Crystal  Symmetry  Theory  Result
Sc2InN3  P21/m  PET-OMAD-S (machine-learned potential)  polycrystalline shear modulus in the Voigt-Reuss-Hill approximation 116.3 GPa; Young's modulus (Voigt–Reuss–Hill average) 289.6 GPa; VRH Poisson's ratio 0.245; longitudinal sound speed in the polycrystalline material 7.653 km s⁻¹; isotropic aggregate VS 4.445 km s⁻¹; elastic-constant Debye temperature TD 648.6 K
cubic NaCaAs  #216  optB86b-vdW  volume 27.4 Å3/atom
orthorhombic TiTa2Mo  #71  PBEsol+DMFT  largest persistent d-electron local moment in the paramagnet 0.123 μ_B; largest unscreened (instantaneous) d-shell local moment 1.726 μ_B; quasiparticle mass renormalisation 1.073
triclinic KGaGeSeS3  #1  HSE06 hybrid DFT  calculated band gap 3.63 eV